First-principles data

Crystal, Space group, Case, Functional, Remark, Result
L12 TiCo₃, -, +3% (110) biaxial strain, MEAM (force field), -, "energy relative to the unstrained cell 22.08 meV/atom; mean in-plane stress, positive in tension 9.711 GPa"
IrBiS, P2₁3, -2.4% strain applied along the [001] axis, DFT-PBEsol, -, "energy relative to the unstrained cell 8.695 meV/atom; uniaxial stress, positive in tension -6.049 GPa"
Cd₃SbBr₃, Pm-3m, -1.2% (111) biaxial strain, PET-MAD-S 1.6 (machine-learned potential), -, "energy relative to the unstrained cell 1.541 meV/atom; mean in-plane stress, positive in tension -0.736 GPa"
Ba2BiTaO6, C2/m, +3% biaxial strain in the (010) plane, DFT-r2SCAN, doubtful: two programs disagree under PBEsol, energy relative to the unstrained cell 19.41 meV/atom
V₄Cr, R-3m, -3% strain applied along the [0001] axis, MACE-MPA-0 (machine-learned potential), -, "energy relative to the unstrained cell 4.480 meV/atom; uniaxial stress, positive in tension -3.764 GPa"
La5Y3Sb8, R-3m, +2.25% biaxial strain in the (0001) plane, DFT-r2SCAN, -, "energy relative to the unstrained cell 9.510 meV/atom; mean in-plane stress, positive in tension 2.020 GPa"
Si₅Ge₆C, P3m1, "+1.5% strain along [0001], no Poisson relaxation", GFN1-xTB (tight binding), -, "energy relative to the unstrained cell 2.381 meV/atom; uniaxial stress, positive in tension 2.316 GPa"
hexagonal chromium disilicide, -, -2% strain applied along the [11-20] axis, PET-MAD-S 1.6 (machine-learned potential), -, "energy relative to the unstrained cell 5.588 meV/atom; uniaxial stress, positive in tension -7.823 GPa"
Co3CuAl4, P2/m, +2.4% uniaxial strain along [001], PET-OMat-S (machine-learned potential), -, "energy relative to the unstrained cell 4.474 meV/atom; uniaxial stress, positive in tension 4.854 GPa"
Mg4Ce2PtCu, Amm2, +2.25% shear strain between [100] and [010], PET-OMat-S (machine-learned potential), -, energy relative to the unstrained cell 1.783 meV/atom; shear stress 1.121 GPa
ordered Cd₀.₈Zn₀.₂Se, I-4, -3.6% (001) biaxial strain, Stillinger-Weber (force field), -, "energy relative to the unstrained cell 21.57 meV/atom; mean in-plane stress, positive in tension -3.711 GPa"
AuAg₄CuSn₄, Pm, +2% (001) biaxial strain, MACE-MPA-0 (machine-learned potential), -, "energy relative to the unstrained cell 2.466 meV/atom; mean in-plane stress, positive in tension 0.894 GPa"